Computed values

Within vdW-DF3-opt2, alpha-Sn ([110]–[001] shear strain: +6.75%) is found to have a DOS within ~0.2 eV of EF of 0.099 states/eV per atom.